Computed values

GaAl₂N₃ (gallium aluminum nitride) (C2/m), (100) surface plane, 6.2 Å film
functional: r2SCAN+D3(BJ)
CBM depth below vacuum: 2.64 eV

CuAgGeSe₃(010) surface (Cc), 12.1 Å film
functional: r2SCAN+D3(BJ)
CBM depth below vacuum: 4.82 eV